LiSc<sub>2</sub>O<sub>3</sub> (space group P-3m1, No. 164) / r2SCAN / net spin moment 0.00 Bohr magnetons per atom
rhombohedral barium bismuthate / r2SCAN / net spin moment 0.00 Bohr magnetons per atom
K<sub>4</sub>BaU<sub>3</sub>O<sub>12</sub> (space group Fmm2, No. 42) / r2SCAN+rVV10 / net spin moment 0.00 Bohr magnetons per atom
Ti<sub>6</sub>Sn<sub>7</sub>O<sub>26</sub> (space group P-42<sub>1</sub>m, No. 113) / r2SCAN / net spin moment 0.00 Bohr magnetons per atom
Sc<sub>2</sub>Be<sub>2</sub>Se (space group P-6m2, No. 187) / PBEsol / net spin moment 0.00 Bohr magnetons per atom
Na<sub>3</sub>GaP<sub>2</sub> (space group Ibam, No. 72) / r2SCAN+rVV10 / net spin moment 0.00 Bohr magnetons per atom
iridium ditelluride (IrTe<sub>2</sub>) (space group Pnma, No. 62) / r2SCAN / net spin moment 0.00 Bohr magnetons per atom
YbRh<sub>3</sub>Ga<sub>2</sub> (space group P6/mmm, No. 191) / r2SCAN (remark: the magnetic order is undecided) / net spin moment 0.05 Bohr magnetons per atom
ordered In<sub>0.2</sub>Al<sub>0.8</sub>N (space group Pna2<sub>1</sub>, No. 33) / HSE06 / net spin moment 0.00 Bohr magnetons per atom
lithium metavanadate (LiVO<sub>3</sub>) (space group R-3, No. 148) / r2SCAN+rVV10 / net spin moment 0.00 Bohr magnetons per atom
MoRhSi2 (space group P21) / r2SCAN / net spin moment 0.00 Bohr magnetons per atom
Bi4Ti3O12 (space group I-43d) / PBEsol / net spin moment 0.00 Bohr magnetons per atom
TiNbB<sub>4</sub> (space group P6/mmm, No. 191) / r2SCAN / net spin moment 0.00 Bohr magnetons per atom
LiLu2AgMg8S12 (space group C2) / r2SCAN / net spin moment 0.00 Bohr magnetons per atom
β-strontium cyanamide / r2SCAN+rVV10 / net spin moment 0.00 Bohr magnetons per atom
vanadium nitride (VN) (space group P6<sub>3</sub>mc, No. 186) / r2SCAN / net spin moment 0.00 Bohr magnetons per atom
Mo<sub>2</sub>Si (space group P6<sub>2</sub>22, No. 180) / r2SCAN / net spin moment 0.00 Bohr magnetons per atom
MoTeSe (space group P6<sub>3</sub>mc, No. 186) / optB86b-vdW / net spin moment 0.00 Bohr magnetons per atom
Tl2PdSe2 (space group Cmc21) / vdW-DF3-opt2 / net spin moment 0.00 Bohr magnetons per atom
Cs<sub>6</sub>CdIn<sub>6</sub>Sn<sub>6</sub> (space group R-3, No. 148) / r2SCAN / net spin moment 0.00 Bohr magnetons per atom
wolframite-type magnesium tungstate / r2SCANh / net spin moment 0.00 Bohr magnetons per atom
Ba2Sn3Ge3 (space group P-6m2) / r2SCAN / net spin moment 0.00 Bohr magnetons per atom
SrBi2SnS5 (space group P3m1) / r2SCAN / net spin moment 0.00 Bohr magnetons per atom
Ba<sub>3</sub>Pb<sub>3</sub>TiNb<sub>4</sub>O<sub>18</sub> (space group R3m, No. 160) / HSE06 / net spin moment 0.00 Bohr magnetons per atom